First-principles data

rev-vdW-DF2 run on α-cristobalite SiO2(101) with a single-silanol density of 4.9 nm⁻², band of the O-H stretch of hydrogen-bonded OH bonded to Si (one mode per cell) at the reacting site after the step O-H* + MoOCl4 → O-MoOCl3* + HCl, 1.6 nm² supercell (remark: the product may have lower forms) finished: mean bond distance of the stretching bonds = 0.979 angstrom